First-principles data

Formula & Symmetry & Theory & Result \\
\hline
Te₂I & Pmmm & optB86b-vdW & net moment 0.0 μB/atom \\
CsNbO3 & C2/m & DFT (r2SCAN) & calculated least direct gap 3.92 eV \\
CsK2As7P4 & P1 & hybrid DFT (HSE06) & calculated least direct gap 2.31 eV \\
AuSe₂ & P-3m1 & r²SCAN+rVV10 & volume 21 Å³/atom \\